Simulation summary

Formula  System  Method  Remark  Result
BAs (F-43m) at 6.25% Sn occupancy of the B site (2.3×10²¹ Sn atoms per cm³)  periodic charge-neutral doping, pristine r2SCAN lattice constants, SOC not included  LAK on r2SCAN geometries  not checked against measurements  Fermi level above the conduction band edge (undoped host with as many electrons in jellium) 0.437 eV
Zn2SnO4 (P4122) with W on 6.25% of the Zn sites (1.5×10²¹ cm⁻³)  periodic array of neutral dopants, site beside 6 O, at the undoped r2SCAN lattice, site symmetry 2, no spin-orbit coupling  LAK on r2SCAN geometries  not checked against measurements  Fermi level above the conduction band edge (undoped host with as many electrons in rigid bands) 1.361 eV; density of states at the Fermi level (undoped host with as many electrons in rigid bands) 2.2e+21 per eV per cm³
F-43m ZnTe containing 5.6×10²⁰ cm⁻³ of I_Te defects (3.12% of Te sites)  regular array of uncharged dopant atoms, r2SCAN+rVV10-optimized cell of the undoped host, spin-orbit effects omitted  r²SCAN  not checked against measurements; the sampled k-points may miss some valleys  Fermi level above the conduction band edge 0.583 eV
F-43m GaSb containing 2.7×10²⁰ cm⁻³ of Si_Ga defects (1.56% of Ga sites)  regular array of uncharged dopant atoms, r2SCAN+rVV10-optimized cell of the undoped host, spin-orbit effects omitted  TASK on r2SCAN geometries  not checked against measurements; the sampled k-points may miss some valleys  Fermi level above the conduction band edge 0.468 eV